DFT results

r2SCAN+rVV10 with HSE06 band edges predicts that a CaTi2O4 (001) contact on Cu2CdSiTe4 (110) (remark: this method failed a lab check: a barrier's change between two metals on one substrate) has an electron Schottky barrier of 0.04 eV and a hole Schottky barrier of 1.10 eV.

r2SCAN+rVV10 with HSE06 band edges gives a WB2 (0001) contact on Sr3Sn2O7 (001) (remark: this method failed a lab check: a barrier's change between two metals on one substrate) an electron Schottky barrier of 0.35 eV and a hole Schottky barrier of 3.78 eV.

r2SCAN+rVV10 with HSE06 band edges gives Pm-3m MgAu(100) on Pmn21 Te2SO7(010) (remark: this method failed a lab check: a barrier's change between two metals on one substrate) an electron Schottky barrier of 2.16 eV and a hole Schottky barrier of 2.67 eV.

r2SCAN with HSE06 band edges predicts that the CdZnTe2 (001)/Lu3Si5 interface (remark: this method failed a lab check: a barrier's change between two contacts on one III–V crystal; this method failed a lab check: a barrier's change between two nitrides or other such compounds on Si or Ge) has an electron Schottky barrier of 0.64 eV and a hole Schottky barrier of 0.84 eV.

r2SCAN with HSE06 band edges predicts that the 3C-SiC (100)/Y2C interface (remark: this method failed its lab check) has an electron Schottky barrier of 0.56 eV and a hole Schottky barrier of 1.66 eV.

r2SCAN with HSE06 band edges gives PdCoO2 on diamond(001) (remark: this method failed its lab check) an electron Schottky barrier of 3.21 eV and a hole Schottky barrier of 2.09 eV.

r2SCAN with HSE06 band edges predicts that the Ge (110)/Sc3RuC4 interface (remark: this method failed its lab check) has an electron Schottky barrier of 0.47 eV and a hole Schottky barrier of 0.18 eV.

r2SCAN+rVV10 with HSE06 band edges predicts that Bi(0001) on Sc2O3(110) (bixbyite structure) has an electron Schottky barrier of 2.89 eV.